First-principles data

compound & case & method & remark & binding energy of H and Cl relative to the free atoms (positive = bound), charge 0 in initial and final configurations [eV] & binding energy (positive if bound) relative to a free H atom and a free Cl atom (Fermi level at the VBM of Si) [eV] & binding energy (positive if bound) relative to a free H atom and a free Cl atom (Fermi level at mid-gap of Si) [eV] & binding energy (positive if bound) relative to a free H atom and a free Cl atom (Fermi level at the CBM of Si) [eV] \\
\hline
regular Si-Si bond with added H and Cl near the interface of nitrided SiO2 on Si(001) & z = 1.2 Å into Si, with z = 0 at interface 1 & HISS & one site in one model; not checked against measurements & 4.50 & 4.50 & 4.50 & 4.50 \\